At the r²SCAN + Boltzmann transport with a constant mean free path level, D024 HfPt3 [P63/mmc, hexagonal] (r2SCAN structure) (remark: not checked against measurements) shows a transverse Lorentz-force magnetoresistance Δρ/ρ (mean over three axes, B × MFP = 100 T nm) of 1.5 %, a transverse Lorentz-force magnetoresistance Δρ/ρ (mean over three axes, B × MFP = 1000 T nm) of 70 %, a three-axis-averaged longitudinal orbital magnetoresistance at Bλ = 100 T·nm of 0.27 % and a three-axis-averaged longitudinal orbital magnetoresistance at Bλ = 1000 T·nm of 5.3 %.